DFT results

When Sr3Ti2SnO9 in P4/mmm (-2.4% uniaxial strain along [100]) is calculated with PBE, the V/N is 12.6 Å^3/atom. We ran PBE+D3(BJ) on AlBN2 in P-6m2 (under 4.5 GPa pressure) (remark: without LO-TO splitting) and found that its highest optical phonon frequency at Γ is 1258 cm^-1. We ran PW91 on ordered AgIn0.5Ga0.5O2 in P2/m and found that its direction-averaged hole mass m_h (harmonic mean) is 0.676 m_e. We ran PBE on CuGaAsBr in I2_12_12_1 (uniaxial strain ε = -0.75% along [100]) and found that its V/N is 24.9 Å^3/atom. When In4Se3S in P-6m2 is calculated with PBE+D3(BJ), the electron effective mass m* is 0.08 m_e. We ran PBE on MnWSb2 in P-3m1 (same cell size and shape as VWSb2) (remark: doubtful) and found that its electron spin polarization in an energy window around E_F is 9.11 %. We ran r2SCAN+rVV10 on HoOs2Ge2 in I4/mmm and found that its electronic DOS in a window of about ±0.2 eV centered on the Fermi energy is 0.972 states/eV per atom, its electron spin polarization in an energy window around E_F is -38.60 % and its largest local spin magnetic moment μ_spin is 3.921 μB. When ordered ScIn0.5Ga0.5O3 in P-3m1 (uniaxial strain ε = -1.5% along [11-20]) is calculated with PBE, the electron effective mass m* is 0.29 m_e. We ran PET-OMAD-S (machine-learned potential) on Na3PS2Se2 in Fmm2 and found that its V/N is 22.4 Å^3/atom. When ordered Cd0.75Zn0.25S in P-43m (under 6 GPa pressure) is calculated with PBEsol0, the theoretical direct band gap is 3.052 eV. We ran PBE+D3(BJ) on ordered W0.25Mo0.75S2 in P-6m2 (uniaxial strain ε = -0.75% along [11-20]) (remark: doubtful) and found that its electron effective mass m* is 0.58 m_e. We ran PBEsol on Fe3Ni2 in C2/m ((100)-plane biaxial strain: -2.4%) and found that its V/N is 10.7 Å^3/atom.